First-principles data

Zr8Zn7Cu [Fd-3m, cubic], far pair by r²SCAN => minimum distance between the two copper atoms 5.744 Å
Mg7CuSi4 [P-1], close pair by r²SCAN => minimum distance between the two copper atoms 2.736 Å
CuAu11Si2 [Cm], close pair by r²SCAN => minimum distance between the two copper atoms 2.891 Å
CuMo7N8 [Aem2, orthorhombic], middle pair by r²SCAN => minimum distance between the two copper atoms 3.959 Å